## orange mercuric iodide (I41/amd), nanosheet, 1-layer-thick film
r²SCAN+rVV10 results
IP: 6.66 eV

## monoclinic Ag2PbBr4 (110) surface (C2/m), film 12.7 angstroms in thickness
HSE03 results
IP: 6.80 eV